DFT results

crystal, symmetry, functional, magnetization M [μB/atom]
CdNi2F6, "P4_2/mnm, No. 136", r²SCAN+U, 0.00
EuIn2, "P-3m1, No. 164", PBE, 2.41